{"compound": "Ca5MnO6", "space_group": "No. 12", "method": "Boltzmann equation in r²SCAN+U", "remark": "without scattering by spins", "κ_lat anisotropy ratio (max/min) at room temperature from BTE calculations using r2SCAN with a Hubbard U correction": 1.45, "smallest principal value of the lattice thermal conductivity tensor at room temperature from the Boltzmann transport equation with r²SCAN+U [W/m·K]": 4.77, "average lattice thermal conductivity at room temperature from the Boltzmann transport equation with r2SCAN+U [W/m·K]": 5.63, "average κ_lat (r2SCAN+U, 300 K, grain size 20 nm) [W/m·K]": 3.25}
{"compound": "AlMoO3", "space_group": "No. 15", "method": "Boltzmann equation in r²SCAN+U", "remark": "without scattering by spins", "κ_lat anisotropy ratio (max/min) at room temperature from BTE calculations using r2SCAN with a Hubbard U correction": 1.17, "smallest principal value of the lattice thermal conductivity tensor at room temperature from the Boltzmann transport equation with r²SCAN+U [W/m·K]": 20.60, "κl,avg at room temperature from r²SCAN+U [W/m·K]": 21.75}